Simulation summary

PBE+D4 run on rock-salt LiCl in Fm-3m, #225, under biaxial strain of +2% in the (001) plane finished: strain energy = 2.558 meV per atom, average in-plane normal stress (+ tensile, − compressive) = 1.181 GPa
DFT (LDA) run on B2 PdAl in Pm-3m finished: density of states N(E) averaged over approximately E_F ± 0.2 eV = 0.310 states/eV per atom, mean carrier speed at the Fermi energy = 9.983 10⁵ m/s, G_Hill = 57.98 GPa, E_Hill = 157.3 GPa, elastic stiffness c11 = 221.4 GPa, elastic stiffness c12 = 164.1 GPa
DFT-PBEsol run on In2GaPSb2 in I-4m2, #119, -1% uniaxial strain parallel to [001] finished: V/N = 29.3 Å3/atom
PET-MAD-S 1.6 (machine-learned potential) run on Al3NPAs in P3m1, #156 (remark: without LO-TO splitting) finished: highest phonon wavenumber at q = 0 (without LO–TO splitting) = 691 cm⁻¹